Computed values

KNaAu2Se2 (potassium sodium gold selenide) [Amm2], neutral Au on the K site (Au_K), pure-element reservoirs, 24-atom supercell by r²SCAN+D3(BJ)-ATM => formation enthalpy 2.45 eV
ZrTi3Te8, neutral Ti vacancy in a sheet, 36-atom cell, from the pure elements by DFT (r2SCAN) (remark: doubtful) => formation enthalpy 4.34 eV
SnGe3Se8 [C2], neutral Ge vacancy (site 2 of 2), 36-atom cell, from the pure elements by PET-OMat-S (machine-learned potential) => formation enthalpy 2.02 eV
Ca-Pd-In compound CaPdIn [P31m], neutral N interstitial defect (N_i), pure-element reservoirs, 27-atom supercell by DFT (PBEsol) => formation enthalpy 0.47 eV
Ga6As5Sb [P3m1], neutral Ga vacancy (site 2 of 6), 36-atom cell, from the pure elements by DFT (LDA) (remark: doubtful: it includes the strain energy of another functional's geometry) => formation enthalpy 3.22 eV
ZnCr2Te4 (zinc chromium telluride) [Fd-3m], neutral Te vacancy (V_Te), pure-element reservoirs, 28-atom supercell by hybrid DFT (HSE06) (remark: doubtful: it includes the strain energy of another functional's geometry) => formation enthalpy 2.12 eV
La4GeAsS2 [P2/m], neutral La vacancy (V_La) (next to 1 As, 2 Ge and 3 S), pure-element reservoirs, 32-atom supercell by DFT (r2SCAN) => formation enthalpy 4.69 eV
rutile-type ZrO2 [P42/mnm], neutral H interstitial, 24-atom cell, O-rich by DFT (r2SCAN) => formation enthalpy 2.14 eV
Hf2CSn [R-3m], neutral Hf vacancy, 28-atom cell, from the pure elements by hybrid DFT (HSE06) (remark: doubtful: it includes the strain energy of another functional's geometry) => formation enthalpy 3.22 eV
Hf2TiNbSi8 (hafnium titanium niobium silicide) [Pm], neutral Hf on the Si site (Hf_Si) (site 1 of 8), pure-element reservoirs, 24-atom supercell by DFT (r2SCAN) => formation enthalpy 1.50 eV
InCuHfSe3 [Cmcm], neutral In-on-Cu antisite, 36-atom cell, from the pure elements by SevenNet-0 (machine-learned potential) => formation enthalpy 0.48 eV
Sn3Zr2S5Se5 [P3m1], neutral Se vacancy (V_Se) (site 1 of 5), pure-element reservoirs, 45-atom supercell by r²SCAN+rVV10 => formation enthalpy 1.59 eV